{"formula": "BaSnF6", "sg": "R-3m", "xc": "vdW-DF2", "computed electronic band gap [eV]": 4.39}
{"formula": "GeSc2Te4", "sg": "R3m", "xc": "HSE03", "computed electronic band gap [eV]": 0.00}
{"formula": "LaCu", "sg": "P6_3/mmc", "xc": "HSE06", "computed electronic band gap [eV]": 0.00}
{"formula": "ScInAlN3", "sg": "P3m1", "case": "-1% biaxial strain in the (0001) plane", "xc": "HSE06", "computed electronic band gap [eV]": 2.83}